With PBEsol, we obtain for a (101) slab of Mo1 Zr5 (space group P4/mmm, no. 123) (12.7 Å thick film) (remark: doubtful: the cells may differ in a second way, such as a distortion that only some of them made, so their differences needn't come from the stated change) a near-Fermi-level density of states (DOS, window half-width ≈ 0.2 eV) of 1.277 states/eV per atom.
With SOGGA, we obtain for the (100) surface of CaRh2Ge2 (space group P4/nmm) (4.2 Å film) a near-Fermi-level density of states (DOS, window half-width ≈ 0.2 eV) of 0.561 states/eV per atom.
With r2SCAN+SOC, we obtain for the (100) surface of SrPd2Au4 (space group I4/mmm) (7.0 Å film) (remark: doubtful) a near-Fermi-level density of states (DOS, window half-width ≈ 0.2 eV) of 0.328 states/eV per atom.
With r2SCAN, we obtain for the (001) surface of EuNiSi2 (space group Cmcm) (4.0 Å film) (remark: not the ground state) a near-Fermi-level density of states (DOS, window half-width ≈ 0.2 eV) of 0.984 states/eV per atom, a spin polarization near EF of 42.76 % and a largest on-site spin moment of 6.894 Bohr magnetons.
Calculations on a (100) slab of In1 Mg2 Rh3 (space group Cmmm, no. 65) (11.0 Å thick film) with HSE06 yield a near-Fermi-level density of states (DOS, window half-width ≈ 0.2 eV) of 0.358 states/eV per atom.
Calculations on the (001) surface of Y2HfP3 (space group I4/mmm) (16.3 Å film) with r2SCAN yield a near-Fermi-level density of states (DOS, window half-width ≈ 0.2 eV) of 0.282 states/eV per atom.
Calculations on a (100) slab of Au2 Sr1 Zn2 (space group I4/mmm, no. 139) (4.2 Å thick film) with optB86b-vdW yield a near-Fermi-level density of states (DOS, window half-width ≈ 0.2 eV) of 0.417 states/eV per atom.
With r2SCAN, we obtain for a (110) film of CoPt5 (about 8 Å thick ({100} on the underlying cubic axes), with Ni for the outermost Co) a near-Fermi-level density of states (DOS, window half-width ≈ 0.2 eV) of 1.144 states/eV per atom, a spin polarization near EF of -20.87 % and a largest on-site spin moment of 2.238 Bohr magnetons.
With PBEsol, we obtain for a (001) slab of rhodium dioxide (RhO₂) (space group Pa3̄, no. 205) (14.4 Å thick film) a near-Fermi-level density of states (DOS, window half-width ≈ 0.2 eV) of 0.814 states/eV per atom.
Calculations on rhombohedral lanthanum cobalt manganite with r2SCAN yield a near-Fermi-level density of states (DOS, window half-width ≈ 0.2 eV) of 0.442 states/eV per atom, a spin polarization near EF of -100 % and a largest on-site spin moment of 2.753 Bohr magnetons.
With HSE06, we obtain for a (110) slab of Al1 Co2 Ru1 (≈8 Å thick, Al → Pt substitution at the outermost Al sites) a near-Fermi-level density of states (DOS, window half-width ≈ 0.2 eV) of 0.370 states/eV per atom, a spin polarization near EF of -38.01 % and a largest on-site spin moment of 2.193 Bohr magnetons.
With r2SCAN, we obtain for a (100) slab of Ir8 Rh1 (approximately 8 Å thick, {110} in cubic notation, with gold replacing the outermost iridium) a near-Fermi-level density of states (DOS, window half-width ≈ 0.2 eV) of 1.188 states/eV per atom.
Calculations on Hf8Al (space group I4/mmm) with MS-PBEl yield a near-Fermi-level density of states (DOS, window half-width ≈ 0.2 eV) of 0.952 states/eV per atom.
Calculations on Au1 Sc1 Si1 (space group P6̄m2, no. 187) with LDA yield a near-Fermi-level density of states (DOS, window half-width ≈ 0.2 eV) of 0.415 states/eV per atom.
With PBEsol, we obtain for Ge1 La3 Pd3 (space group Imm2, no. 44) a near-Fermi-level density of states (DOS, window half-width ≈ 0.2 eV) of 0.606 states/eV per atom, a G_VRH of 18.70 GPa, a VRH-averaged elastic modulus E of 51.88 GPa, a Poisson's ratio (Hill) of 0.387, a longitudinal wave velocity of the polycrystalline aggregate of 3.550 km/s and an aggregate shear-wave velocity VS of 1.524 km/s.
Calculations on YScAs (space group P4/nmm) with LDA yield a near-Fermi-level density of states (DOS, window half-width ≈ 0.2 eV) of 0.798 states/eV per atom.
With HSE06, we obtain for a (110) film of Ru4RhAl5 (about 9 Å thick ({310} on the underlying cubic axes), with In for the outermost Al) a near-Fermi-level density of states (DOS, window half-width ≈ 0.2 eV) of 0.448 states/eV per atom.
Calculations on a (110) slab of Ag1 Ca2 In1 (space group Fm3̄m, no. 225) (7.9 Å thick film) with HISS yield a near-Fermi-level density of states (DOS, window half-width ≈ 0.2 eV) of 0.513 states/eV per atom.
With PBEsol, we obtain for Au4 Hf1 Sc1 (space group C2/m, no. 12) a near-Fermi-level density of states (DOS, window half-width ≈ 0.2 eV) of 0.199 states/eV per atom.
Calculations on a (001) slab of Ta2 Ti1 W8 (thickness ≈ 14 Å, indices referred to the ordered cell, Nb substituted for the outermost W) with PBEsol yield a near-Fermi-level density of states (DOS, window half-width ≈ 0.2 eV) of 0.752 states/eV per atom.
Calculations on a (110) slab of inverse Heusler Mn₂CoGa (space group F4̄3m, no. 216) (8.0 Å thick film) with HSE06 yield a near-Fermi-level density of states (DOS, window half-width ≈ 0.2 eV) of 0.129 states/eV per atom, a spin polarization near EF of 73.34 % and a largest on-site spin moment of 3.958 Bohr magnetons.
Calculations on the (010) surface of CoPdAu2Sn4 (space group C2/m) (4.1 Å film) with r2SCAN (remark: doubtful) yield a near-Fermi-level density of states (DOS, window half-width ≈ 0.2 eV) of 0.533 states/eV per atom.
Calculations on the (100) surface of BaRuIrGe2 (space group I-4m2) (4.3 Å film) with HSE06 (remark: doubtful) yield a near-Fermi-level density of states (DOS, window half-width ≈ 0.2 eV) of 0.650 states/eV per atom.
With HSEsol, we obtain for a (112̄0) slab of Ag6 Al1 In1 (space group R3̄, no. 148) (3.8 Å thick film) a near-Fermi-level density of states (DOS, window half-width ≈ 0.2 eV) of 0.381 states/eV per atom.
With r2SCAN+SOC, we obtain for Ca2MgIn6 (space group P-3m1) (remark: doubtful) a near-Fermi-level density of states (DOS, window half-width ≈ 0.2 eV) of 0.364 states/eV per atom.
Calculations on Au1 Ga2 Pd2 (space group P4/mbm, no. 127) with PBEsol yield a near-Fermi-level density of states (DOS, window half-width ≈ 0.2 eV) of 0.302 states/eV per atom, a G_VRH of 39.51 GPa, a VRH-averaged elastic modulus E of 109.5 GPa, an elastic tensor component C11 of 203.4 GPa, an elastic tensor component C12 of 137.7 GPa and an elastic tensor component C13 of 142.6 GPa.
With N12, we obtain for a (001) film of HfIn2 (about 13 Å thick, with Ga for the outermost In) a near-Fermi-level density of states (DOS, window half-width ≈ 0.2 eV) of 0.434 states/eV per atom.
Calculations on the (10-10) surface of Au5Ag (space group P-62m) (8.6 Å film) with r2SCAN yield a near-Fermi-level density of states (DOS, window half-width ≈ 0.2 eV) of 0.256 states/eV per atom.
With TM, we obtain for a (110) slab of Mn1 Sn2 Te4 (space group C2/m, no. 12) (11.7 Å thick film) a near-Fermi-level density of states (DOS, window half-width ≈ 0.2 eV) of 0.426 states/eV per atom, a spin polarization near EF of 10.23 % and a largest on-site spin moment of 3.792 Bohr magnetons.
With PBEsol, we obtain for IrGa2 (space group P-62m) a near-Fermi-level density of states (DOS, window half-width ≈ 0.2 eV) of 0.309 states/eV per atom, a G_VRH of 56.21 GPa, a VRH-averaged elastic modulus E of 152.4 GPa, an elastic tensor component C11 of 280.0 GPa, an elastic tensor component C12 of 167.7 GPa and an elastic tensor component C13 of 129.9 GPa.
Calculations on a (100) slab of Al1 Mg1 Pt2 (space group I4/mmm, no. 139) (8.2 Å thick film) with PBEsol yield a near-Fermi-level density of states (DOS, window half-width ≈ 0.2 eV) of 0.384 states/eV per atom.
With HSE06, we obtain for Co2 Nb1 Ta1 (space group P2₁/m, no. 11) a near-Fermi-level density of states (DOS, window half-width ≈ 0.2 eV) of 0.307 states/eV per atom.